Calculated properties

compound, symmetry, case, theory, remark, mean electron mass [m_e], observed
Na2TaNbO6, R3, +1% (0001) biaxial strain, PBE, -, 0.75, -
cubic perovskite LaAlO3, -, +3% axial strain in the [110] direction, PBE, -, 0.56, -
Al3PAs2, Imm2, -, LDA, doubtful, 0.34, -
SnSi4C5, R3m, +2.4% biaxial strain in the (11-20) plane, GFN1-xTB (tight binding), doubtful, 0.68, -
alpha-GaPO4, P3121, "under biaxial strain of +3.6% in the (0001) plane, other dimensions fixed", LDA, -, 0.50, -
InGaAl2O6, R3, -3% uniaxial strain along [11-20], PBEsol, -, 0.31, -
alpha-Rh2O3, -, +0.8% (0001) biaxial strain, PBEsol, -, 2.39, -
Rb2PbO3, Cmcm, -, PBE, -, 0.44, -
SnGeSiN4, Pm, -1.2% (100) biaxial strain, PBEsol, -, 0.30, -
WTe2, -, two-dimensional structure, WC, -, 0.32, -
21R-SiC, R3m, -, PBE, -, 0.51, "SiC (α, wurtzite, P63mc): electron mass 0.6 m_e"
In3AlGa2Se6, -, "two-dimensional structure, under an in-plane biaxial strain of +1.2%", PBEsol, -, 0.17, -
TlAlTe2, I4/mcm, -, PBEsol, -, 0.35, -
ordered AlAs0.5Sb0.5, P-4m2, +3% (001) biaxial strain, revPBE, -, 0.09, -
AlInGa2Zn2O8, Pm, "ε = -1.5% along [100], all other strain components zero", PBEsol, -, 0.23, -
Sn3GeO8, P2, -, rSCAN, -, 0.21, -
Pb2ZrTiO6, P4/mmm, fixed Ba2ZrTiO6 cell, PBEsol, -, 0.27, -
gamma-LiAlO2, -, -0.5% (001) biaxial strain, PBEsol, -, 0.48, -
β-Li3Sb, -, -1.2% (111) biaxial strain, PBEsol, -, 0.37, -
ScPb2TaO6, Pmm2, "under biaxial strain of +2% in the (001) plane, other dimensions fixed", PBEsol, -, 0.32, -
In2Ga3P4As, Imm2, -0.8% (010) biaxial strain, revPBE, -, 0.07, -
InGaAlN3, Cm, -, PBEsol, -, 0.16, -
ordered Mg0.625Zn0.375S, R3m, P = 10 GPa, PBE, -, 0.41, -
Li4GeCO6, C2, -, r²SCAN, doubtful, 1.30, -